With PBEsol, we obtain for TaNbMo2As4 in Pm ((001) biaxial strain, ε = -2.4%) an average DOS within approximately ±0.2 eV of the Fermi level of 0.567 states/eV per atom.

Calculations on C15 ZrW2 ((001) plane strained biaxially by -3.6%, remaining dimensions unchanged) with PW91+SOC yield an average DOS within approximately ±0.2 eV of the Fermi level of 0.511 states/eV per atom.

With revTPSS, we obtain for Zr3NbC4 in R-3m ((0001) biaxial strain, ε = +1%) an average DOS within approximately ±0.2 eV of the Fermi level of 0.271 states/eV per atom.

Calculations on In2Ga2AsSb3 in Imm2 (under an applied pressure of 0.5 GPa) with r²SCAN+SOC yield an average DOS within approximately ±0.2 eV of the Fermi level of 0.444 states/eV per atom.